First-principles data

Crystal & Symmetry & Theory & Result \\
\hline
CuScSnS4 & Imma & r²SCAN & rms displacement u_rms of Cu along [100] at T = 298 K 0.130 Å; r.m.s. amplitude of vibration of copper parallel to the b axis at 298 K 0.104 Å; root-mean-square displacement of copper along the c axis at 298 K 0.113 Å; rms displacement u_rms of Sc along [100] at T = 298 K 0.090 Å; r.m.s. amplitude of vibration of scandium parallel to the b axis at 298 K 0.098 Å; root-mean-square displacement of scandium along the c axis at 298 K 0.100 Å \\
TaCrP & Pnma & r²SCAN & rms displacement u_rms of Ta along [100] at T = 298 K 0.054 Å; r.m.s. amplitude of vibration of tantalum parallel to the b axis at 298 K 0.057 Å; root-mean-square displacement of tantalum along the c axis at 298 K 0.054 Å; rms displacement u_rms of Cr along [100] at T = 298 K 0.054 Å; r.m.s. amplitude of vibration of chromium parallel to the b axis at 298 K 0.056 Å; root-mean-square displacement of chromium along the c axis at 298 K 0.053 Å \\